Simulation summary

Q: What does r²SCAN+rVV10 give for cubic Bi4Ca12N3S (Im-3m, No. 229)?
A: The electric field gradient Vzz at Bi is -2.49 ×10²¹ V/m², the Bi-site field-gradient asymmetry parameter is 0.00, the Bi quadrupolar coupling constant CQ (absolute value) is 25.4 MHz, the highest Bi NQR frequency is 4.23 MHz, the electric field gradient Vzz at N is -1.94 ×10²¹ V/m² and the N-site field-gradient asymmetry parameter is 0.00.

Task: estimate the r2SCAN meta-GGA result for Pa2Os2In (P4/mbm).
Answer: Re εr at 633 nm wavelength -5.2 and ε″(633 nm) 32

Q: What does r2SCAN meta-GGA give for orthorhombic Zn5Sc6Si (Cmmm, No. 65)?
A: The mean atomic volume is 18.2 Å³/atom.

Q: What does r2SCAN meta-GGA give for cubic AuPF6 (Fm-3m, No. 225)?
A: The formation energy is -2.13 eV atom⁻¹.

Q: What does r2SCAN meta-GGA give for CaHfAu4 (P4/mmm)?
A: The volume-specific absorption cross-section σ_abs/V of a small sphere in H₂O (400–700 nm) is 18 μm²/μm³ and the volume-specific absorption cross-section σ_abs/V of a small sphere in H₂O (700–1350 nm) is 6.0 μm²/μm³.

Q: What does r2SCAN meta-GGA give for Cu3Ti2Ta2O12 (C2/m)?
A: The net spin moment is 0.00 μB/atom.

Task: estimate the r2SCAN meta-GGA result for rhombohedral RuFe3Nb2 (R-3m, No. 166).
Answer: electric field gradient Vzz at Nb 1.26 ×10²¹ V/m², Nb-site field-gradient asymmetry parameter 0.00, Nb quadrupolar coupling constant CQ (absolute value) 9.72 MHz, highest Nb NQR frequency 1.62 MHz, electric field gradient Vzz at Fe -4.15 ×10²¹ V/m² and Fe-site field-gradient asymmetry parameter 0.35

Task: estimate the r2SCAN meta-GGA result for cubic Pd3Hf (Pm-3m, No. 221).
Answer: Fermi-level DOS including spin-orbit effects 0.13 per eV per atom